Computed values

* MgPdAgAl (F-43m): r2SCAN color coordinate L* 77, CIELAB a* 32, CIE b* 16, CIE 1976 a,b chroma 36
* Ti2TaAuC (P4/mmm): r2SCAN color coordinate L* 78, CIELAB a* -1, CIE b* -1, CIE 1976 a,b chroma 2
* Cr3Mn (P4/mmm): r2SCAN color coordinate L* 71, CIELAB a* 2, CIE b* -3, CIE 1976 a,b chroma 4
* MoFe₂Pt (I-4m2): r2SCAN color coordinate L* 81, CIELAB a* 1, CIE b* -2, CIE 1976 a,b chroma 3
* Zr₄NS₅ (C2/m): r2SCAN color coordinate L* 72, CIELAB a* 4, CIE b* 9, CIE 1976 a,b chroma 10
* ScCu₄P₂ (R-3m): r2SCAN color coordinate L* 75, CIELAB a* 5, CIE b* 2, CIE 1976 a,b chroma 5
* Na (Im-3m): r2SCAN color coordinate L* 98, CIELAB a* 0.00, CIE b* 1, CIE 1976 a,b chroma 1
* SrLaIn₂ (P4/mmm): r2SCAN color coordinate L* 84, CIELAB a* -4, CIE b* 5, CIE 1976 a,b chroma 7